Simulation summary

| Crystal | System | Theory | Remark | Isotropic ²⁹Si hyperfine coupling a [MHz] | Axial ²⁹Si hyperfine coupling b (A∥ = a + 2b) [MHz] |
|---|---|---|---|---|---|
| alpha-quartz silicon(IV) oxide | complex formed by H at an interstitial site and Si-site Al, charge +1, spin 1/2, about C1 symmetry, nucleus: Si with 4 O at 1.60 to 1.61 Å, 3.66 Å from the atom with the most spin | DD-PBE0 on HSE06 geometries | HSE06, which gave the structure, may spread the hole too far; the isotropic part lacks core polarization | 6.90 | -0.33 |